At the rev-vdW-DF2 level, Hf(CH3O)(MeCp) adsorbed on Si-terminated HfSi(210) (axes b < c < a) shows an adsorbate C–O bond length of 1.43 angstrom.